Calculated properties

gas-phase oxidative addition Ru(chd)(CO)2 + HCl → RuH(chd)Cl(CO)2, chd: 1,3-cyclohexadiene by r2SCAN-D4//ωB97X-D3(BJ) (remark: the same calculation in ωB97M-V missed its lab check on activation energies; part of the path wasn't followed, so the barrier may be higher; a lower saddle may exist) -> enthalpy change at 298 K from the separated reactants to the singlet activated complex of step 1 of 2 -28.8 kJ/mol
insertion reaction SiH2(CH3)2 + SiH2 → CH3SiH(CH3)SiH3 in the gas phase by CCSD(T)//ωB97X-D3(BJ) (remark: the same calculation in ωB97M-V missed its lab check on activation energies; a lower saddle may exist) -> enthalpy change at 298 K from the separated reactants to the singlet activated complex of step 2 of 2 -55.9 kJ/mol